Computed values

In the lab, URu2Si2 (I4/mmm) shows an ordered moment of 0.03 μB (CeCu2Si2 type, for U). Calculations on URu2Si2 in I4/mmm with r2SCAN+D3 yield a spin moment at the U site of 2.23 μ_B. As measured, UAs2 (P4/nmm) has an ordered moment of 1.6 μB (tetragonal, for U, neutron diffraction). Calculations on uranium diarsenide in P4/nmm with RPBE yield a spin moment at the U site of 1.56 μ_B. Calculations on uranium tetraboride in P4/mbm with revPBE+D3 yield a spin moment at the U site of 0.00 μ_B. When UN (Fm-3m) is measured, the ordered moment is 0.75 μB (NaCl type, for U, extrapolated to 0 K, neutron diffraction). Calculations on uranium(III) nitride in Fm-3m with BEEF-vdW yield a spin moment at the U site of 1.45 μ_B.